{"compound": "(100) Tl3In2I5 surface", "space_group": "C2/m", "system": "thickness t = 14.0 Å", "method": "HSE06", "remark": "doubtful: the cells may differ in a second way, such as a distortion that only some of them made, so their differences needn't come from the stated change", "surface energy per unit area [J m⁻²]": 0.12}
{"compound": "Sr2PdGa10", "space_group": "I4/mmm", "system": "(101) surface, 12.9 Å film", "method": "r2SCAN", "average nearest-neighbour interatomic distance [angstrom]": 2.683, "extent of the slab's atomic coordinates along the surface normal [angstrom]": 12.38, "minimum interatomic distance [angstrom]": 2.510}
{"compound": "Sc2NiZn3", "space_group": "R-3m", "method": "TM", "electronic density of states near the Fermi level (within about 0.4 eV) [states/eV per atom]": 0.809}
{"compound": "In5Te2Se2S", "space_group": "R3m", "system": "(11-20) surface, 6.2 Å film", "method": "r2SCAN", "computed energy band gap [eV]": 0.00}